Within HSE06 + one-dimensional multiphonon theory, H$_{i}$-Sn$_{Ge}$ in diamond-cubic germanium in Fd$\bar{3}$m, cubic (total magnetic moment 0 μB for q = +1 and 1 μB for q = 0, metastable configuration at q = +1) (remark: one charge is never the lowest (negative U); the pair isn't bound at some charges; one charge would lose its carrier to a band; such values missed their lab check badly, and real capture can be far faster) is found to have a direct non-radiative multiphonon capture cross-section for holes at room temperature, defect initially in charge state 0 of 7.9e-16 cm², a direct non-radiative multiphonon capture cross-section for holes at 150 K, defect initially in charge state 0 of 4.2e-17 cm², a direct non-radiative multiphonon capture cross-section for holes at 450 K, defect initially in charge state 0 of 1.8e-15 cm², a hole capture coefficient C$_{p}$ at room temperature by direct multiphonon capture, initial charge state 0 of 1.5e-08 cm³/s and an activation energy of the hole capture cross section near 300 K for charge state 0 of 0.07 eV.